crystal & system & functional & remark & breaking C-Si bond distance at the TS [Å] & TS imaginary mode frequency with a frozen slab (absolute value) [cm⁻¹] & Q$_{ads}$^TS (Bader, net) [e] & E$_{ZPE}$(TS) − E$_{ZPE}$(IS) [eV] \\
\hline
C–SiCl$_{3}$ bond scission in cyclo[C(CH$_{3}$)(SiCl$_{3}$)CHCHCHCH]* giving (MeCp)* + SiCl$_{3}$* on Si-terminated ZrSi$_{2}$(021) (lattice axes c < a < b) & - & rev-vdW-DF2 & further bonds break past the saddle & 3.03 & 39 & -0.81 & -0.04 \\
reaction cyclo[C(CH3)(NCH3)N(CH3)SiH]* → SiHN(C(CH3)(NCH3))(CH3)* on Ni/Si-terminated NiSi(010) (axes b < a < c) & - & rev-vdW-DF2 & - & 2.20 & 267 & -0.79 & -0.01 \\
reaction SiH3CH3* → CH3* + SiH3* on Si-terminated tetragonal WSi2(112) precovered with 4.8 CH3 per nm² & in-plane cell area 1.24 nm² & rev-vdW-DF2 & the surface itself rearranges; the layer rearranges into a higher form than its reference, and a lower one may exist; DFT didn't follow the whole path; further bonds break past the saddle & 2.25 & 231 & -0.60 & -0.08 \\
the reaction SiH3CH3* → CH3* + SiH3* on Si-terminated NiSi2(111) precovered with 5.2 CH2CHCH2 per nm² & 1.15 nm² cell & rev-vdW-DF2 & the layer has a lower arrangement that the search missed; the barrier may be too high, as the path starts above the reactants' lowest state; the layer rearranges into a higher form than its reference, and a lower one may exist; the search may have missed a lower arrangement of the layer & 2.23 & 520 & -0.12 & -0.02 \\